- Na2SnZrSe2S2 (space group P2/m, No. 10): rSCAN (remark: doubtful: it includes the strain energy of another functional's geometry) enthalpy of mixing ΔH_mix from the P2/m end members Na2SnZrSe4 and Na2SnZrS4 13.29 meV per atom
- Na2SnZrSe3S (space group Pm, No. 6): AM05 enthalpy of mixing ΔH_mix from the P2/m end members Na2SnZrSe4 and Na2SnZrS4 2.111 meV per atom